First-principles data

MACE-MPA-0 (machine-learned potential) run on Zr2Ti3Si4 (P21/c), (010) surface, 13.5 Å film finished: E_surf = 2.29 J m⁻²
DFT (PBEsol) run on Mg3SSe2 (Immm), (100) surface, 9.5 Å film finished: E_surf = 0.91 J m⁻²
HISS run on caesium borohydride (CsBH4) (F-43m), (110)-oriented surface, 12.8 Å thin film (remark: doubtful: it includes the strain energy of another functional's geometry) finished: E_surf = 0.17 J m⁻²
PET-MAD-S 1.6 (machine-learned potential) run on potassium lanthanum sulfide (KLaS2) (R-3m), (11-20)-oriented surface, 4.2 Å thin film finished: E_surf = 0.62 J m⁻²